SrAlGeH (P3m1) by HSE03 => computed smallest direct gap 1.633 eV
WTaNb2C4 (P4/mmm, tetragonal) by GGA-PBE => computed band gap 0.00 eV
SnSiO4 (I-4, tetragonal), uniaxially strained by -3.6% along [001] by r²SCAN => electron effective mass m* 0.59 m₀
Sr3PbF8 (Pm-3m) by GGA-PBEsol => extraordinary minus ordinary refractive index 0.000
CsKI2 (P4/mmm) by PET-OMAD-S (machine-learned potential) => enthalpy of mixing ΔH_mix from the Fm-3m end members KI and CsI 24.15 meV/atom
NbC2 (P6/mmm, hexagonal), in the unit cell of NbB2 by r²SCAN => electronic density of states near the Fermi level (within about 0.2 eV) 0.494 states/eV per atom, Fermi velocity averaged over the Fermi surface 7.798 10⁵ m/s
W7Ta (Pm-3) by EAM (force field) => lowest ω_opt(Γ) (< 0 if imaginary) 107.2 cm^-1
MoAl2 (P6/mmm, hexagonal) by r²SCAN => ρ 5.547 g cm⁻³, mean NN distance 2.586 Å, length of lattice vector a 4.388 Å, c lattice constant 2.692 Å, Al-site bond length averaged over the 3 nearest neighbours 2.533 Å
Sn4SbAs3 (Pm-3m, cubic) by SCAN (remark: doubtful: it includes the strain energy of another functional's geometry) => E_f 0.03 eV per atom
half-Heusler HfNiSi by PET-OMat-S (machine-learned potential) (remark: doubtful) => orientation-averaged phonon thermal conductivity at 300 K 33.11 W m⁻¹ K⁻¹, average κ_L at 300 K (isotopically pure) 33.73 W m⁻¹ K⁻¹
Ca3NSb (Pm-3m, cubic), uniaxially strained by -1.6% along [001] by PBEsol on HSE06 bands + SOC => one-third of the trace of the electron mobility tensor at 300 K 202.9 cm²/(V s), electron mobility along the stress direction at 300 K 119.4 cm²/(V s), μ_n (⊥ stress, avg., 300 K) 244.7 cm²/(V s), 300 K hole mobility μ_p, avg. over crystal directions 300.2 cm²/(V s), μ_p (∥ stress, 300 K) 412.7 cm²/(V s), average hole mobility perpendicular to the stress at 300 K 244.0 cm²/(V s)
ScAlN2 (P3m1, trigonal) by GGA-PBEsol => length of lattice vector a 3.327 Å, c lattice constant 5.117 Å, ρ 3.383 g cm⁻³, mean NN distance 1.940 Å